Calculated properties

Task: estimate the TASK on r²SCAN geometries result for orthorhombic Pmc2₁ MgZnO₂ with Mo at 1.3×10²¹ cm⁻³ on 6.25% of Mg sites (ordered alloy, periodic array of neutral dopants, at the undoped r2SCAN lattice, site symmetry 1, no spin-orbit coupling) (remark: not checked against measurements; another form is close in energy, and other methods may prefer it; its carriers are neither clearly free nor bound).
Answer: calculated average energy of the third-lowest majority-spin impurity band within the band gap, referenced to the valence band maximum 3.61 eV, calculated bottom of the third-lowest majority-spin impurity band in the gap (above the valence band edge) 3.42 eV, calculated top of the third-lowest majority-spin impurity band in the gap (above the valence band edge) 3.64 eV, band filling of the third-lowest majority-spin defect band in the gap 100 %, share on Mo of the third-lowest majority-spin impurity band in the gap 67 % and share on Mo's neighbors of the third-lowest majority-spin impurity band in the gap 21 %